1. Sr2Zn4In3Ge (C222), Tl substituting for In (4-fold site), 1 in 9: r²SCAN D(E) averaged from about 0.4 eV below to about 0.4 eV above E_F 0.361 states/eV per atom
2. Hf3Rh2In3 (P31m): SCAN+rVV10 D(E) averaged from about 0.4 eV below to about 0.4 eV above E_F 0.406 states/eV per atom
3. trigonal Al5BN3As3 (No. 156), neutral aluminum-site vacancy (site 5 of 5), 48-atom cell: r²SCAN D(E) averaged from about 0.4 eV below to about 0.4 eV above E_F 0.078 states/eV per atom
4. monoclinic Sn3Ge4Si5 (No. 8), neutral tin-site vacancy (next to 2 Ge and 2 Si), 24-atom cell: r2SCAN+SOC D(E) averaged from about 0.4 eV below to about 0.4 eV above E_F 0.175 states/eV per atom
5. hexagonal NiTaSi (No. 189): GGA-PBEsol D(E) averaged from about 0.4 eV below to about 0.4 eV above E_F 0.679 states/eV per atom
6. hexagonal Cr2Mo3N5 (No. 187): r2SCAN+rVV10 D(E) averaged from about 0.4 eV below to about 0.4 eV above E_F 0.660 states/eV per atom
7. HfMn2Pt9 (P4/mmm), neutral Mn vacancy, 24-atom cell: BLYP D(E) averaged from about 0.4 eV below to about 0.4 eV above E_F 0.785 states/eV per atom, spin polarisation in the vicinity of the Fermi level 18.49 %, net spin magnetic moment per cell 11.81 Bohr magnetons, maximum site-projected spin moment 3.773 Bohr magnetons
8. InGa5N3PAs2 (Cm): HSE D(E) averaged from about 0.4 eV below to about 0.4 eV above E_F 0.084 states/eV per atom